orthorhombic BaCu₂Se₂ / HSE06+D3 / net moment 0.00 μB/atom
Ca₇Sc₁₆RhSe₃₂ (#2), (1 0 1) face / r²SCAN (remark: perhaps lowered by a distortion) / surface energy 0.59 J/m2